Calculated properties

| Compound | Space group | System | Theory | Remark | Segregation energy (on the site nearest the fault plane, negative if bound) [eV] |
|---|---|---|---|---|---|
| ruthenium aluminide (RuAl) | Pm-3m | V_Ru at the (112) APB, 1/2[11-1] translation, with the structure then moved off ideal parallel to the fault plane | r2SCAN | not checked against measurements; may be too low, as whole planes slid | -0.114 |